Task: estimate the TASK on r2SCAN geometries result for 3C-SiC (F-43m) with Pb on 6.25% of the C sites (3.0×10²¹ cm⁻³) (periodic array of neutral dopants, at the undoped r2SCAN lattice, no spin-orbit coupling) (remark: not checked against measurements; the doped cell is a semimetal; the valence band edge is ill-defined).
Answer: calculated centroid of the lowest in-gap impurity band above the VBM 0.66 eV, calculated lower band edge of the lowest impurity band inside the band gap above the valence-band top 0.42 eV, calculated top of the lowest impurity band in the band gap, measured from the valence band maximum 1.21 eV, occupancy of the lowest in-gap impurity band 100 %, localization on Pb of the lowest impurity band in the gap 34 % and Pb neighbor projection of the lowest in-gap impurity band 23 %

Task: estimate the HSE06 on r2SCAN geometries result for AlN (space group P63mc) doped with 1.3×10²¹ cm⁻³ P (2.78% of the N sublattice) (without spin-orbit coupling, periodic arrangement of neutral dopant atoms, undoped bulk r2SCAN cell dimensions) (remark: not checked against measurements; the valence band edge is ill-defined).
Answer: calculated centroid of the lowest in-gap impurity band above the VBM 0.34 eV, calculated lower band edge of the lowest impurity band inside the band gap above the valence-band top 0.27 eV, calculated top of the lowest impurity band in the band gap, measured from the valence band maximum 0.60 eV, occupancy of the lowest in-gap impurity band 100 %, localization on P of the lowest impurity band in the gap 40 % and P neighbor projection of the lowest in-gap impurity band 15 %